Computed values

| compound | symmetry | system | theory | remark | ²⁷Al isotropic hyperfine coupling constant [MHz] | axial part b of the aluminum-27 hyperfine interaction (A∥ = A_iso + 2b) [MHz] |
|---|---|---|---|---|---|---|
| alpha-Al₂O₃ | R3̄c, rhombohedral | Ga_Al-N_O pair, charge +2, spin 1/2, about C1 symmetry, nucleus: Al with 6 O at 1.84 to 2.04 Å, 2.88 Å from the atom with the most spin | DD-PBE0 on HSE06 geometries | the isotropic part lacks core polarization | 13.8 | 2.12 |
| AlN | - | S_N-Zr_Al pair, charge -1, spin 1/2, about C1 symmetry, nucleus: Al with 4 N at 1.82 to 1.91 Å, 3.12 Å from the atom with the most spin | PBEsol on HSE06 geometries | the ground state is unsure; the isotropic part lacks core polarization | 8.23 | 0.98 |